* Co in place of one Ru atom in the top plane of the Ru(0001) surface: rev-vdW-DF2 (remark: this method missed its lab check on pure metals; reference state: a lower magnetic state may have been missed) energy of the impurity at this site relative to the same kind of site 4.2 Å deep (negative means more stable here) -0.20 eV
* substitutional Cu at the Si site 3.0 Å below the Co/Si-terminated CoSi(100) surface: BEEF-vdW on rescaled rev-vdW-DF2 geometries (remark: the same calculation in rev-vdW-DF2 missed its lab check on pure metals) energy of the impurity at this site relative to the same kind of site 4.4 Å deep (negative means more stable here) 0.01 eV
* W-doped Pt(111) (one substitutional W in the topmost layer): RPBE on rescaled rev-vdW-DF2 geometries (remark: the same calculation in rev-vdW-DF2 missed its lab check on pure metals; reference state: run without spin, though it may be magnetic) energy of the impurity at this site relative to the same kind of site 4.6 Å deep (negative means more stable here) 1.13 eV
* gallium arsenide (GaAs) [F-43m], aluminum on a gallium site at a coherent twin boundary (CTB) on (111), a rotation twin, charge 0: PBEsol on rescaled r²SCAN geometries (VASP) (remark: not checked against measurements) E_seg at the site nearest the fault plane, negative for binding -0.002 eV, minimum segregation energy among sites near the fault, negative if attractive -0.010 eV
* substitutional Si at the Zr site 1.1 Å below the surface of Si-terminated ZrSi2(021), axes c < a < b: r²SCAN+rVV10 on rescaled rev-vdW-DF2 geometries (remark: the same calculation in rev-vdW-DF2 missed its lab check on pure metals; reference state: metastable, as a structure with a displaced host atom lies lower) energy of the impurity at this site relative to the same kind of site 4.6 Å deep (negative means more stable here) -1.39 eV
* Cu [Fm-3m], substitutional Al on the Cu site at the (111) intrinsic stacking fault: PBEsol on r²SCAN geometries (remark: not checked against measurements) E_seg at the site nearest the fault plane, negative for binding -0.066 eV
* Mg in place of one Mo atom 1.4 Å below the Mo(100) surface: rev-vdW-DF2 (remark: this method missed its lab check on pure metals; reference state: run without spin, though it may be magnetic) energy of the impurity at this site relative to the same kind of site 4.6 Å deep (negative means more stable here) -0.22 eV
* zinc selenide (ZnSe) [F-43m], sodium interstitial at a coherent twin boundary (CTB) lying on (111), a rotation twin, charge +1: r²SCAN (remark: not checked against measurements) minimum segregation energy over sites in the planar fault, for the side of the polar fault on which the defect has the lower energy, negative if bound to the fault -0.319 eV